Calculated properties

BiSb₂Te₃ (P-3m1) was studied in r2SCAN+rVV10, where its computed band gap equals 0.00 eV.
Within r2SCAN+rVV10 shifted to the HSE06 gap, C14H17NO6S (P-1) is found to have a refractive index at 589 nm (at 35° from a) of 1.55, a refractive index at 589 nm (at 28° from b) of 1.76 and a refractive index at 589 nm (at 27° from c) of 2.08.
In₃Pt₁₂W (P4/mmm) was studied in DFT (r2SCAN), where its energy of formation equals -0.41 eV per atom.
Co₆GeY₁₂ (Im-3) was studied in DFT (r2SCAN), where its electrons per atom (filled shells, Ge 4p) equals 3.3 and its band centre from the Fermi level (filled shells, Ge 4p) equals -1.98 eV.
Within DFT (r2SCAN), BIr₃Mg (R-3m) is found to have an energy of formation of -0.34 eV per atom.
Within r2SCAN+U, Fe₂NiO₈P₂ (P2₁/c) is found to have an elastic constant (C46) of -14.4 GPa.
LiO₉P₃Pb (P-1) was studied in DFT (r2SCAN), where its field gradient Vzz (Li) equals -0.075 ×10²¹ V/m², its field gradient's asymmetry (Li) equals 0.33, its quadrupole coupling size (Li) equals 0.073 MHz, its highest NQR line (Li) equals 0.037 MHz, its field gradient Vzz (Pb) equals 9.98 ×10²¹ V/m² and its field gradient's asymmetry (Pb) equals 0.20.
Within hybrid DFT (HSE06), NaO₅S₃U₃ (P-62m) is found to have a computed least direct gap of 1.85 eV.
CuFe₂Li₃O₆ (C2/m) was studied in r2SCAN+U, where its electron mass (along b) equals 1.9 m_e and its electron mass (at 24° from [101]) equals 6.7 m_e.
Within DFT (r2SCAN), MnNiP₂Sr (I-4m2) is found to have a mean Bader basin volume (Sr) of 18.6 Å³, a mean Bader basin volume (Mn) of 11.4 Å³, a mean Bader basin volume (Ni) of 13.0 Å³ and a mean Bader basin volume (P) of 23.3 Å³.
Pd₈SbTe₂ (C2/m) was studied in DFT (r2SCAN), where its electrons per atom (filled shells, Te 5s) equals 1.7, its band centre from the Fermi level (filled shells, Te 5s) equals -12.76 eV, its electrons per atom (filled shells, Te 5p) equals 4.0 and its band centre from the Fermi level (filled shells, Te 5p) equals -5.07 eV.
Au₄Hf (I4/m) was studied in DFT (r2SCAN), where its elastic constant (C11) equals 191 GPa, its elastic constant (C12) equals 137 GPa, its elastic constant (C13) equals 155 GPa, its elastic constant (C33) equals 191 GPa, its elastic constant (C44) equals 67.0 GPa and its elastic constant (C66) equals 47.1 GPa.
Within r2SCAN + SOC, Ac₂Hg₃O₆ (C2/m) is found to have a valence spin splitting of 0.00 meV, a valence spin splitting coefficient α of 0.00 eV Å, a conduction spin splitting of 0.00 meV and a conduction spin splitting coefficient α of 0.00 eV Å.
O₁₈Pu₅Sr₅ (P-1) was studied in r2SCAN+U, where its energy of formation equals -3.20 eV per atom.
In₈MgSr₂ (P4/mmm) was studied in DFT (r2SCAN), where its mean Bader basin volume (Sr) equals 19.4 Å³, its mean Bader basin volume (Mg) equals 7.1 Å³ and its mean Bader basin volume (In) equals 32.5 Å³.
C22H14N2 (P-1) was studied in r2SCAN+rVV10, where its nearest neighbours (C–H) equals 1.08 Å, its nearest neighbours (C–C) equals 1.21 Å and its nearest neighbours (C–N) equals 1.34 Å.
Within r2SCAN shifted to the HSE06 gap, CeHfO₈Ti₂ (I-4) is found to have a refractive index at 589 nm (across c) of 2.40 and a refractive index at 589 nm (along c) of 2.29.
Within r2SCAN+rVV10, PtRhTe₄ (P2/m) is found to have a reflectance (450 nm) of 59 %, a reflectance (550 nm) of 59 %, a reflectance (633 nm) of 58 % and a reflectance (650 nm) of 58 %.
Within hybrid DFT (HSE06), La₅S₁₂U₂ (C2/m) is found to have a computed least direct gap of 0.18 eV.
Ga₃Pd₂PtZr₃ (P-6) was studied in DFT (r2SCAN), where its energy of formation equals -0.90 eV per atom.
Within hybrid DFT (HSE06), C₁₅H₁₀Cl₃NO₂ (P-1) is found to have a computed band gap of 3.43 eV.
Cu2InAlSe3S (P1) was studied in hybrid DFT (HSE06), where its computed band gap equals 1.59 eV.
Within r2SCAN+rVV10, BaHfS₃ (C2/m) is found to have a mean Bader basin volume (Ba) of 27.2 Å³, a mean Bader basin volume (Hf) of 11.9 Å³ and a mean Bader basin volume (S) of 29.0 Å³.
Within DFT (r2SCAN), CuOSbSe (Aem2) is found to have a distance to the next valence band of 0.62 eV.